DFT results

[r2SCAN+rVV10] α-AlF3(01-12) at its fivefold site, ligand transfer F* + HCl → Cl* + HF, which hands Cl to a top Al atom (originally bonded to 5 F), 1.92 nm² cell (remark: not checked against measurements): energy of the most strongly bound state found (relative to the separated reactants) = -1.30 eV